At the DFT-r2SCAN level, CaAgSn3 (space group Cm, No. 8) shows a V/N of 27.4 Å³ per atom.

At the DFT-r2SCAN level, MgNiIn (space group P21/m) shows a V/N of 18.9 Å³ per atom.

At the DFT-r2SCAN level, Sm2Co5Ga2 (space group R-3m, No. 166) shows a V/N of 15.4 Å³ per atom.

According to r2SCAN+rVV10, Cs3Pm3PuS8 (space group R-3m) has a V/N of 31.9 Å³ per atom.